Computed values

DFT-LDA run on Rb4OCl2 (space group I4/mmm) finished: E_f = -1.84 eV/atom
r²SCAN+rVV10 run on Sn3Ge2S10 (space group P-3m1, trigonal), (0001) in-plane biaxial strain of -0.8% finished: frequency of the lowest Γ-point optical mode (negative values denote imaginary frequencies) = 15.70 cm⁻¹
PET-MAD-S 1.6 (machine-learned potential) run on Cu2CdGeTe2Se2 (space group Fmm2, orthorhombic) finished: modulus of rigidity (Hill average) = 20.33 GPa, polycrystalline Young's modulus (Hill) = 54.20 GPa, highest Gamma-point phonon wavenumber of the calculated cell = 233.8 cm⁻¹, ν_VRH = 0.333, longitudinal sound speed in the polycrystalline material = 3.733 km/s, v_t (polycrystal) = 1.869 km/s
r²SCAN+rVV10 run on WCo (space group Pmma, orthorhombic), (001) in-plane biaxial strain of +0.75% finished: electronic DOS in a window of about ±0.2 eV centered on the Fermi energy = 0.815 states/eV per atom, Fermi-surface average of v_F = 3.983 10⁵ m/s, energy relative to the unstrained structure = 2.508 meV per atom, average in-plane normal stress (+ tensile, − compressive) = 4.297 GPa
AM05 run on ZrCu3 (space group P6_3/mmc, hexagonal) finished: electronic DOS in a window of about ±0.2 eV centered on the Fermi energy = 0.734 states/eV per atom
HSE12s run on α-MoTe2, +2.25% strain applied along the [1-100] axis finished: calculated bandgap = 0.96 eV [experiment: unstrained MoTe2 (P63/mmc): band gap = 1.0 eV (single crystal, resistivity versus temperature)]
r2SCAN meta-GGA run on Sc6As2PSe3 (space group C2/m, monoclinic) finished: volume = 20.1 Å3/atom
MACE-MPA-0 (machine-learned potential) run on VAg2 (space group Cmcm, orthorhombic) (remark: not the ground state) finished: volume = 17.0 Å3/atom
r2SCAN meta-GGA run on Mo3Au2 (space group I4/mmm, tetragonal), cell parameters taken from Ta3Au2 finished: frequency of the lowest Γ-point optical mode (negative values denote imaginary frequencies) = 76.06 cm⁻¹
PET-OMAD-S (machine-learned potential) run on Ti10CdIn (space group C2/m, monoclinic), -3% strain applied along the [100] axis (remark: doubtful: it relaxed to a cell whose proportions differ from the given one's by over 8%) finished: energy relative to the unstrained structure = 1.518 meV per atom, uniaxial stress (+ tensile, − compressive) = -1.093 GPa
PET-OMat-S (machine-learned potential) run on Mo3Rh2Co (space group P-6m2, hexagonal), under 2 GPa (remark: without LO-TO splitting) finished: top zone-centre optical mode = 246 cm⁻¹
vdW-DF run on AlAsO4 (space group I-4, tetragonal), (001) in-plane biaxial strain of +2% finished: calculated bandgap = 4.77 eV
r2SCAN meta-GGA run on NiSi2P3 (space group Imm2, orthorhombic), +1% strain applied along the [100] axis finished: frequency of the lowest Γ-point optical mode (negative values denote imaginary frequencies) = 142.0 cm⁻¹
DFT (PBEsol) run on BeS (space group P42/mnm), +1.5% biaxial strain in the (001) plane finished: volume = 15.3 Å3/atom
r2SCAN meta-GGA run on BaZnGa2Mg (space group I-4m2), on the lattice of BaZnGa2Al finished: mean distance to the closest neighbouring atom = 2.784 Å, ⟨d⟩ from the Mg site to its 4 NNs = 2.685 Å
DFT (PBEsol) run on MgBeZn2Te4 (space group R3m, rhombohedral), (10-10) in-plane biaxial strain of -0.8% finished: energy relative to the unstrained structure = 0.993 meV per atom, average in-plane normal stress (+ tensile, − compressive) = -0.723 GPa